Simulation summary

compound & system & method & remark & result \\
\hline
OH-terminated amorphous SiO$_2$ (4.1 OH nm⁻²) & MoO2Cl2 adsorbed on a full inhibitor layer of pyridine (bound by pyridine → pyridine*; 2.1 per nm²), less one molecule per cell,, cell footprint 1.45 nm², gas pressure set to 10 Pa & transition-state theory on rev-vdW-DF2//r2SCAN+rVV10 & not checked against measurements; one patch of a glass that a learned potential made; the slab has a lower form; with estimated vibrations & base-10 logarithm of the equilibrium fractional coverage of the intact adsorbate at 400 °C, without reactions -6.9 \\
amorphous Si3N4 with 4.3 NH2 and 4.3 NH per nm² & bis(ethylcyclopentadienyl)ruthenium adsorbed on a full inhibitor layer of dichlorodimethylsilane (bound by SiMe2Cl2 + H* → SiC2H6Cl* + HCl; 2.6 per nm²), less one molecule per cell,, 1.16 nm² cell, gas at 10 Pa & transition-state theory on rev-vdW-DF2//r2SCAN+rVV10 & not checked against measurements; one patch of a glass that a learned potential made; the slab has a lower form; with estimated vibrations & base-10 logarithm of the equilibrium fractional coverage of the intact adsorbate at 250 °C, without reactions -7.3 \\